Computed values

DFT (PBEsol) gives FePtAl2 [P4/mmm] an E_form of -0.72 eV atom⁻¹. WC predicts that VNi₃Se₄ [No. 215] has a D(E) averaged from about 0.2 eV below to about 0.2 eV above EF of 1.192 states/eV per atom. CHGNet 0.3.0 (machine-learned potential) predicts that In4AlPAs4 [Imm2] (at 1.5 GPa) has a V/N of 26.8 Å³ per atom. DFT (r2SCAN) predicts that Y6PO12 [R-3] has a V/N of 12.9 Å³ per atom. hybrid DFT (HSE06) predicts that CaAlGa2 [Cmcm] (remark: doubtful: it includes the strain energy of another functional's geometry) has an E_form of -0.34 eV atom⁻¹. r2SCAN+rVV10 predicts that Ge₂GaSbSe₅ [No. 160] has a V/N of 24.0 Å³ per atom. hybrid DFT (HSE06) predicts that CdZn₅S₄Se₂ [No. 156] (using the MgZn₅S₄Se₂ cell parameters) has a calculated band gap Eg of 1.93 eV. PET-OMat-S (machine-learned potential) gives SnPb₃S₈ [No. 148] an E_form of -0.27 eV atom⁻¹.